ordered Zr0.75Hf0.25O2 [P-4m2], (001) in-plane biaxial strain of +1% | mBJ | theoretical smallest direct gap 5.096 eV
InAlO3 [R3c], +2% biaxial strain in the (0001) plane | PET-OMat-S (machine-learned potential) | energy relative to the unstrained cell 10.83 meV/atom | mean in-plane stress, positive in tension 8.130 GPa
CuAu-type In0.5Ga0.5As, +3% axial strain in the [110] direction | PBEsol | mean transverse strain -0.974 %
ZrHf2SiO8 [Amm2] | TPSS | mean electron effective mass 1.03 m_e
CdCu [Pm-3m], (001) in-plane biaxial strain of +1.5% | optB88-vdW | theoretical band gap 0.00 eV
ZrHf3O8 [C222], +2% biaxial strain in the (010) plane, other dimensions held | PBEsol | mean in-plane stress, positive in tension 8.530 GPa
PtKS6I [P-31m] | PBE (remark: doubtful: it includes the strain energy of another functional's geometry) | energy relative to the P312 order 9.110 meV/atom
Au2LiNaGe2 [Imm2], biaxially strained by +2.4% in the (100) plane, cell otherwise fixed | r2SCAN | mean distance to the nearest neighbour 2.714 Å | shortest distance from Li to its first shell of neighbours 3.029 Å | longest distance from Li to its first shell of neighbours 3.739 Å